Calculated properties

Task: estimate the r2SCAN shifted to the HSE06 gap result for Cu3(OH)2F4 (P21/c).
Answer: refractive index in the long-wavelength limit 1.65, ε∞ 2.73, n at 589 nm 1.68, birefringence Δn at long wavelengths 0.067, optical birefringence at 589 nm 0.075 and Abbe number Vd 34

Q: What does r2SCAN+rVV10 shifted to the HSE06 gap give for MnScInTe3 (P21/m)?
A: The refractive index in the long-wavelength limit is 3.21, the ε∞ is 10.3, the n at 589 nm is 4.30, the birefringence Δn at long wavelengths is 0.089, the optical birefringence at 589 nm is 0.589 and the threshold energy for direct absorption of 1 per micrometer is 1.54 eV.

Q: What does r2SCAN shifted to the HSE06 gap give for CsK(BH4)2 (R-3m)?
A: The refractive index in the long-wavelength limit is 1.52, the ε∞ is 2.32, the n at 589 nm is 1.54, the birefringence Δn at long wavelengths is 0.000, the optical birefringence at 589 nm is 0.000 and the Abbe number Vd is 50.

Q: What does r2SCAN shifted to the HSE06 gap with spin–orbit coupling give for Ti2Pd2InBi (I-42d)?
A: The refractive index in the long-wavelength limit is 4.90, the ε∞ is 24.0, the n at 589 nm is 4.17, the birefringence Δn at long wavelengths is 0.022, the optical birefringence at 589 nm is 0.133 and the threshold energy for direct absorption of 1 per micrometer is 0.96 eV.

Q: What does r2SCAN shifted to the HSE06 gap give for MgNbIrZn (F-43m)?
A: The refractive index in the long-wavelength limit is 5.52, the ε∞ is 30.5, the n at 589 nm is 5.38, the threshold energy for direct absorption of 1 per micrometer is 1.00 eV, the calculated offset of the absorption onset above the band gap is 0.60 eV and the threshold energy for direct absorption of 10 per micrometer is 1.17 eV.

Q: What does r2SCAN shifted to the HSE06 gap with spin–orbit coupling give for CsBi2CuS4 (Cmc21)?
A: The refractive index in the long-wavelength limit is 3.50, the ε∞ is 12.3, the n at 589 nm is 3.98, the birefringence Δn at long wavelengths is 0.279, the optical birefringence at 589 nm is 0.364 and the threshold energy for direct absorption of 1 per micrometer is 0.86 eV.

Task: estimate the r2SCAN+rVV10 shifted to the HSE06 gap result for C10H6Cl6CoN2 (P-4b2).
Answer: refractive index in the long-wavelength limit 1.78, ε∞ 3.17, n at 589 nm 1.81, birefringence Δn at long wavelengths 0.207, optical birefringence at 589 nm 0.222 and Abbe number Vd 36

Task: estimate the r2SCAN+rVV10 shifted to the HSE06 gap result for CsNiThSe3 (P-1).
Answer: refractive index in the long-wavelength limit 2.43, ε∞ 5.92, n at 589 nm 2.26, birefringence Δn at long wavelengths 0.437, optical birefringence at 589 nm 0.789 and threshold energy for direct absorption of 1 per micrometer 1.83 eV

Task: estimate the r2SCAN+rVV10 shifted to the HSE06 gap result for UBr3F (C2/m).
Answer: refractive index in the long-wavelength limit 1.91, ε∞ 3.64, n at 589 nm 1.96, birefringence Δn at long wavelengths 0.113, optical birefringence at 589 nm 0.129 and Abbe number Vd 20

Q: What does r2SCAN+rVV10 shifted to the HSE06 gap give for C16H8Cl2Cu2N4O2 (P-1)?
A: The refractive index in the long-wavelength limit is 2.51, the ε∞ is 6.32, the birefringence Δn at long wavelengths is 1.386, the optical birefringence at 589 nm is 1.576, the threshold energy for direct absorption of 1 per micrometer is 1.02 eV and the calculated offset of the absorption onset above the band gap is 0.21 eV.

Q: What does r2SCAN shifted to the HSE06 gap give for Na3Pu4O12 (P-1)?
A: The refractive index in the long-wavelength limit is 2.18, the ε∞ is 4.76, the n at 589 nm is 2.36, the birefringence Δn at long wavelengths is 0.131, the optical birefringence at 589 nm is 0.165 and the threshold energy for direct absorption of 1 per micrometer is 2.34 eV.

Task: estimate the r2SCAN+rVV10 shifted to the HSE06 gap result for C4H5NO3 (P212121).
Answer: refractive index in the long-wavelength limit 1.65, ε∞ 2.72, n at 589 nm 1.67, birefringence Δn at long wavelengths 0.122, optical birefringence at 589 nm 0.133 and Abbe number Vd 42